According to r²SCAN+rVV10, an O-terminated RuO2(100) / Hf0.5Zr0.5O2 (001) (monoclinic, space group P21/c) / O-terminated RuO2(100) capacitor with shorted electrodes (8 cation planes thick, ordered alloy, clamped to the polar phase's lattice, twofold axis a along the polar phase's long axis, rutile RuO2 strained to fit the film, abrupt single-domain model, at the narrower of its two interfaces) (remark: not checked against measurements; the film reconstructed here) has an area-normalised count of contacts from film zirconium to electrode ruthenium of 7.6 per nm², a smallest interatomic separation between film-side Zr and electrode-side Ru of 2.97 angstrom and an avg. contact length, film Zr to electrode Ru of 3.43 angstrom.
At the r²SCAN+rVV10 level, a shorted capacitor of polar (Pca21) Hf0.5Zr0.5O2 (001) on Ti-ended TiN(111) and under RuAl(110) (8 cation planes thick, ordered alloy, rock-salt TiN and CsCl-type RuAl strained to fit the film, abrupt single-domain model, polarization counted from cubic fluorite, polarized away from the top interface, at the interface that the polarization points away from) (remark: not checked against measurements; the film became distorted at an interface) shows an area-normalised count of contacts from film zirconium to electrode ruthenium of 6.3 per nm², a smallest interatomic separation between film-side Zr and electrode-side Ru of 2.67 angstrom, an avg. contact length, film Zr to electrode Ru of 3.21 angstrom, an area-normalised count of contacts from film hafnium to electrode ruthenium of 6.3 per nm², a smallest interatomic separation between film-side Hf and electrode-side Ru of 2.72 angstrom and an avg. contact length, film Hf to electrode Ru of 3.28 angstrom.